First-principles data

According to PBEsol, the band of the O-H stretch of hydrogen-bonded OH bonded to Ga and In (one mode per cell) at the reacting site before the step O-SiH3* + H2O → O-SiH2(OH)* + H2 (earlier: SiH3(NiPr2) binds at O-H and loses NiPr2 as HNiPr2) on amorphous InGaZnO4 with a surface OH density of 6.9 nm⁻² (1.2 nm² per periodic cell) (remark: one small patch, and a learned potential made the glass) has a mean length of the bonds involved in the stretch of 1.002 Å.

At the G0W0@ωB97X-D3(BJ)//ωB97X-D3(BJ) level, gaseous Si(SiH3)Cl2 (name: dichloro(silyl)silicon) (remark: not checked against measurements) shows an ionisation energy of occupied level 1, counted from the highest, degenerate levels grouped of 8.5 eV, an ionisation energy of occupied level 2, counted from the highest, degenerate levels grouped of 11.0 eV, an ionisation energy of occupied level 3, counted from the highest, degenerate levels grouped of 11.5 eV, an ionisation energy of occupied level 4, counted from the highest, degenerate levels grouped of 12.0 eV, an ionisation energy of occupied level 5, counted from the highest, degenerate levels grouped of 12.4 eV and an ionisation energy of occupied level 6, counted from the highest, degenerate levels grouped of 12.7 eV.

According to r2SCAN ΔSCF, a Ga atom (neighbours O at 1.87, 1.90, 1.90, 1.94 and 2.03 Å; nearest metal Ga at 2.88 Å) in amorphous Ga-Zn mixed oxide with a molar Ga-to-Zn ratio of 2:1 (pristine structure from quench run 8) (remark: not checked against measurements; a learned potential made the glass) has a Ga 2p binding energy relative to the average for gallium in the defect-free film of -0.31 eV.

According to r2SCAN+rVV10, zincblende Zn0.67Mg0.33O with 4.17% Sc and 2.08% charge-compensating vacancies on the cation sublattice (zero pressure, one Zn29Mg16Sc2O48 SQS) has an ECN(O) of 3.9 and an average bond distance of O to its bonded neighbors of 1.967 Å.

At the HSE06 level, H_i-O_i in bixbyite Y2O3 (charge 0, spin 1/2, about C1 symmetry, nucleus: H with 1 O at 0.98 Å and 3 Y at 2.38 to 2.70 Å, part of the defect, 4.68 Å from the atom with the most spin) (remark: this charge is never the stable one) shows an isotropic ¹H HFCC a_iso of 0.00 MHz, a ¹H dipolar hyperfine coupling T (A∥ = a_iso + 2T) of 0.62 MHz and a Voronoi spin population of the atom of 0.000 electrons.

At the HSE06 at r2SCAN's lattice level, In_Ga-Si_Ga in monoclinic Ga2O3 (charge +1, at a 6-fold site of Ga and a 4-fold site of Ga, C1 symmetry, local vibrational mode: the 2nd highest of 4) (remark: its lab check passed, but had no case like this) shows a wave number within the harmonic approximation of 912 cm-1.

According to ωB97M-V//ωB97X-D3(BJ), the gas-phase dissociation TaCl3(OiPr)2⁻ → TaCl3(OiPr) + OiPr⁻ (remark: not checked against measurements) has a 0 K dissociation energy of 4.21 eV.

At the ωB97M-V//ωB97X-D3(BJ) level, the gas-phase protolysis Ni(CH2CHCH2)Cp + CH3CH(CH3)OH → Ni(CH3CH(CH3)O)Cp + CH3CHCH2 (remark: this method missed its lab check on activation energies) shows a ΔH‡ (298 K, triplet path, vs. separated reactants) of 57.7 kJ mol⁻¹.

According to r2SCAN+rVV10, OH adsorbed on hydroxylated α-Al2O3(0001), with 5.1 terminal OH and 5.1 bridging OH per nm² (non-dissociative adsorption, θ = 0.73 nm⁻²) (remark: not checked against measurements; the gap nearly closes, so it's sensitive to the cell and method; at best metastable, as a reacted form is lower in r2SCAN+rVV10; a bond of the surface opens) has an adsorbate binding energy E_b (more negative = stronger binding) of -1.33 eV.

According to transition-state theory with Eckart tunneling on ωB97M-V//ωB97X-D3(BJ), the protolytic ligand exchange Ir(acac)(cod) + H2O2 → Ir(OOH)(cod) + Hacac in the gas phase (Hacac: acetylacetone (enol), acac: acetylacetonate, cod: 1,5-cyclooctadiene) (remark: this method missed its lab check on rates; in ωB97M-V at 300 °C it's limited by the products' separation, so only an upper bound; a species has a lower, rearranged form; a species is a high-lying singlet, not what would really form) has a common logarithm of the limiting high-pressure reaction probability per collision at 100 °C of -14.4, a common logarithm of the limiting high-pressure reaction probability per collision at 200 °C of -11.1, a common logarithm of the limiting high-pressure reaction probability per collision at 300 °C of -9.2 and a common logarithm of the limiting high-pressure reaction probability per collision at 400 °C of -8.4.

At the LAK on r2SCAN geometries level, a Ga atom (bonded to 4 O; 2.67 Å from the defect) at interstitial H (charge -1; as H on metal; nearest metals Ga at 1.5 Å, Ga at 2.6 Å, Ga at 2.7 Å, In at 2.8 Å and Ga at 3.1 Å) in amorphous In-Ga mixed oxide with a molar In-to-Ga ratio of 1:5 (remark: such values missed their lab check; a learned potential made the glass; usually not the lowest form at this charge; includes a lasting rearrangement of the glass) shows a ⁷¹Ga quadrupolar coupling constant C_Q of 19.7 MHz.

According to CCSD(T)//ωB97X-D3(BJ), the oxidative addition reaction RhCl(CO)2 + PH3 → RhH(PH2)Cl(CO)2 in the gas phase (remark: the same calculation in ωB97M-V missed its lab check on activation energies; its basis overbinds saddles with such heavy atoms, so the barrier is probably too low) has an enthalpy of the singlet transition state relative to the separated reactants at 298 K of -45.2 kJ mol⁻¹.

At the optB86b-vdW on r2SCAN geometries level, Cd in solid solution in cubic CoSi2 (Fm-3m, #225) (chemical potentials bounded by the elemental phases or spontaneous vacancy formation, competing compounds not considered) (remark: the same calculation in r2SCAN missed its lab check; this route is in doubt) shows a Co-rich equilibrium activation enthalpy of diffusion via V_Si, with its most stable site as the zero of energy of 2.29 eV and an activation energy for Si-vacancy-mediated diffusion at equilibrium under Si-rich conditions, referenced to the most stable site of 2.96 eV.

At the transition-state theory on r2SCAN+rVV10 level, isolated Mn(ads) on biaxially strained Cu(110) (ε = −3%, compressive) (remark: not checked against measurements; the prefactor is assumed, and may be tenfold off; only a scale, as the barrier is under 3 kT) shows a k_ex per path, adatom ↔ surface atom (T = 400 °C) of 1.3e+11 s⁻¹.

At the RPBE level, diffusion of the pair of substitutional As and a vacancy on Si sites along the Σ11 (113)[1-10] symmetric tilt grain boundary in fluorite NiSi2 (remark: not checked against measurements) shows a diffusion barrier along [1-10] of 1.46 eV, a diffusion barrier along [33-2] of 2.18 eV, a lowest-direction migration energy relative to bulk of 0.17 eV and a migration barrier in the easiest direction minus the bulk's, plus the segregation energy of -0.77 eV.

According to B2GP-PLYP-D3(BJ)//ωB97X-D3(BJ), the gas-phase ion-pair dissociation e⁻ + BCl2(NC4H8) → BCl(NC4H8)⁺ + Cl⁻ + e⁻ (ligand: pyrrolidino) (remark: not checked against measurements) has a thermodynamic energy threshold E_thr at 0 K of 7.78 eV.